DFT results

SiF4 on the Si-terminated IrSi(011) surface (axes b < a < c)
functional: rev-vdW-DF2
remark: this method missed its lab check
adsorption energy ΔE_ads (exothermic negative): -0.24 eV
reaction energy to form it from the gases HF, SiH4 and H2: -5.39 eV

diamond (carbon), Co interstitial defect (Co(i))
functional: r²SCAN with HSE06 band edges
remark: a lower state may be missing; such peaks were too low in GaN
emission peak energy for radiative hole capture in charge state -1: 2.76 eV

amorphous 3:1:2 indium-gallium-zinc oxide, In atom (bonded to 6 O; 3.12 Å from the defect) at interstitial H (charge -1; as a hydroxyl; nearest metals Zn at 2.4 Å, Zn at 2.4 Å, In at 2.6 Å, In at 2.7 Å and In at 2.9 Å)
functional: r²SCAN
remark: not checked against measurements; a learned potential made the glass; the structure isn't a minimum in HSE06; it may ionize in a larger cell; metals trap two of the electrons, and in HSE06 such forms are almost never as stable as charge +1; includes a lasting rearrangement of the glass; without the cell's charged background, about 0.2 eV higher per unit of positive charge; with the core hole its sign may differ
In 1s binding energy shift in the initial-state approximation, relative to the In mean in the pristine film: -0.10 eV
In 1s binding energy shift without final-state effects, relative to the same atom in the absence of the defect: -0.32 eV

otherwise bare NiSi(010) slab (Pnma, with b the smallest lattice parameter) carrying 3.5 I adatoms per nm², removal of one surface atom as NiI2(g), surface unit cell of 1.13 nm²
functional: r²SCAN+rVV10
remark: not checked against measurements; a rebuilt layer, which a real surface needn't reach; an upper bound; the starting surface has a lower form
lowest removal energy found among the sites, with any ligands supplied by the surface: 5.13 eV

O vacancy with added NH near the a-SiO2/a-InGaZnO4 interface, 6.4 Å into the a-InGaZnO4 from interface 1
functional: r²SCAN
remark: one site in one model; a nearby site is lower; a lower state of another sort isn't counted; a lower structure may be missing; not checked against measurements
BE w.r.t. free NH radical (EF at amorphous InGaZnO4 CB minimum, positive = bound): 4.37 eV

amorphous SiO2 with 4.1 OH per nm², reaction O-H* + HfCl4 → O-HfCl3* + HCl at a full inhibitor layer of butyl(dimethylamino)dimethylsilane (bound by SiMe2(nBu)(NMe2) + H* → SiC6H15* + C2H7N; 2.1 per nm²), less one molecule per cell,, 1.45 nm² cell, gas at 10 Pa
functional: transition-state theory on r²SCAN+rVV10
remark: not checked against measurements; one patch of a glass that a learned potential made; the slab has a lower form; with estimated vibrations
Arrhenius activation energy referenced to the adsorbed state at 250 °C: 0.57 eV
lg(A/s⁻¹) for the forward reaction of the adsorbed reactant, T = 250 °C: 13.1
base-10 logarithm of the unimolecular rate constant from the adsorbed state in s⁻¹ at 250 °C: 7.6
log10 kr (reverse reaction, kr in s⁻¹) at 250 °C: 10.2
log10 of the reactive sticking probability at 250 °C: -1.2

the gas-phase dissociative ionization e⁻ + GeF2(OH)2 → GeF2(OH) + OH⁺ + 2 e⁻
functional: B2GP-PLYP-D3(BJ)//ωB97X-D3(BJ)
remark: not checked against measurements
thermodynamic threshold (T = 0 K): 17.38 eV

zinc-blende SiGe [#216], Rh-for-Si substitution (RhSi), chemically ordered alloy, total spin moment of 0 μ_B in the +1 charge state and 1 μ_B in the 0 charge state
functional: DD-r²SCAN
remark: the same atoms are lower as another defect
(+/0) CTL above the VBM: 0.48 eV
(+/0) CTL below the CBM: 0.62 eV